Al$_{7}$PAs$_{2}$Sb$_{4}$ (space group R3m) was studied in PET-OMAD-S (machine-learned potential), where its Hill-averaged shear modulus G$_{H}$ equals 29.50 GPa, its polycrystalline Young's modulus (Hill) equals 75.64 GPa, its elastic constant C$_{11}$ equals 100.4 GPa, its elastic constant C$_{12}$ equals 37.86 GPa, its elastic constant C$_{13}$ equals 32.48 GPa and its elastic constant C$_{33}$ equals 114.3 GPa.